Computed values

- single Ru adatom on Mo(110) with Au in a quarter of its top layer: RPBE (remark: the same calculation in r2SCAN+rVV10 missed its lab check on metal adatoms; the added element's arrangement is assumed) adsorption energy from the free atom (negative if bound) -5.628 eV